First-principles data

crystal  space group  method  E<sub>f</sub> [eV per atom]
In<sub>8</sub>SbP<sub>3</sub>As<sub>4</sub>  R3m, No. 160  DFT (PBEsol)  -0.2
ordered Hf<sub>0.25</sub>Zr<sub>0.75</sub>Se<sub>2</sub>  P-3m1, No. 164  DFT-LDA  -1.4